Computed values

We ran r²SCAN+U shifted to the HSE06 gap on Cr2InF6 in C2, monoclinic and found that its n∞ is 1.63, its high-frequency dielectric constant ε∞ is 2.66, its index of refraction at 589 nm is 1.67, its long-wavelength birefringence is 0.025, its birefringence at 589 nm is 0.042 and its Abbe no. is 20.
We ran r²SCAN shifted to the HSE06 gap on InMgLiCl6 in P-31c, trigonal and found that its n∞ is 1.77, its high-frequency dielectric constant ε∞ is 3.13, its index of refraction at 589 nm is 1.80, its long-wavelength birefringence is 0.018, its birefringence at 589 nm is 0.020 and its Abbe no. is 39.